Simulation summary

## NaLaZr₂O₆ (space group I4̄2m)
mBJ results
hole mass (harmonic mean over directions): 1.624 m_e

## MgCd₄ZnS₆ (space group P3m1), (101̄0) in-plane biaxial strain of +1.2%
PET-MAD-S 1.6 (machine-learned potential) results
energy relative to the unstrained cell: 1.892 meV/atom
mean in-plane stress, positive in tension: 1.036 GPa

## tetragonal rutile stannic oxide
r²SCAN+D3(BJ) results
remark: doubtful: it includes the strain energy of another functional's geometry
formation energy: -2.01 eV per atom
observed: formation enthalpy -580.7 kJ/mol, or -2.006 eV/atom (tetragonal, 298 K)

## corundum-type indium sesquioxide
r2SCAN results
computed band gap: 1.85 eV
observed: band gap 3.0 eV (corundum type, approximate)

## CsBiF₄ (space group R3̄m), strained +0.75% in shear between [0001] and [11̄00]
LDA results
computed band gap: 4.40 eV

## Cd₂PI (space group P3m1)
PBE+D3(BJ) results
formation energy: -0.26 eV per atom

## LaPb2TaO6 (space group C2/m), +2.4% biaxial strain in the (001) plane
PBE results
hole mass (harmonic mean over directions): 0.851 m_e

## NiPt (space group R3̄m), lattice fixed to that of NiFe
WC results
net magnetic moment: 0.41 μB per atom
observed: unstrained NiPt (disordered, Fm-3m): saturation moment per atom 0.25 μB (disordered, vibrating sample magnetometer)

## HfPtS2Se2 (space group P2/m)
PBE+D3(BJ) results
lattice constant a: 5.877 Å
lattice constant b: 3.666 Å
lattice constant c: 5.991 Å
density: 7.696 g/cm³
mean distance to the nearest neighbour: 2.491 Å
β of the conventional cell: 95.44 °

## RuIr (space group P6̄m2)
PBE results
mean Fermi velocity: 5.109 10⁵ m/s

## SiGe (space group Ama2), -1% uniaxial strain along [010]
PBEsol results
lowest optical phonon at the zone centre (negative if imaginary): 63.75 cm⁻¹

## SnSi₄C₃Ge₂ (space group P3m1), at 10 gigapascals
GFN1-xTB (tight binding) results
density of states within about 0.2 eV of the Fermi level: 0.122 states/eV per atom